[DFT (PBE)] ZrTi5N6 in C2/m, +2.4% uniaxial strain along [100], other dimensions held: mean distance to the nearest neighbour = 2.131 Å, shortest distance from N to its first shell of neighbours = 2.102 Å, longest distance from N to its first shell of neighbours = 2.248 Å
[PET-MAD-S 1.6+D3(BJ) (machine-learned potential)] CdZnAsBr in R3m: bulk modulus = 36 GPa